Compound & Symmetry & Case & Theory & Result \\
\hline
YCuF5 & C2/c & at 300 K & DFT-r2SCAN & median group velocity of heat-carrying phonons along the direction of lowest thermal conductivity 1.8 km/s; median lifetime of phonons carrying heat along the worst-conducting direction 2.1 ps \\
Ba4GeP4 & No. 218 & - & r2SCAN+rVV10 & barium phonon band centre 81 1/cm; germanium phonon band centre 186 1/cm; phosphorus phonon band centre 205 1/cm \\